compound; space group; theory; result
CoTi4(PO4)6; #148; r²SCAN+U; magnetisation 0.080 T
Cs4Pu3O10; #2; r²SCAN+U; magnetisation 0.29 T
Sc3FeCo2; #123; DFT-r2SCAN; "magnetisation 0.31 T; spin polarisation at Fermi level -18 %"
Sc7CCl12; #146; DFT-r2SCAN; "magnetisation 0.027 T; spin polarisation at Fermi level -96 %"